At the vdW-DF3-opt2 level, In2AsP (space group Imma) (remark: doubtful: it includes the strain energy of another functional's geometry) shows a total energy with respect to the P4/nmm-ordered phase of 1.067 meV atom⁻¹.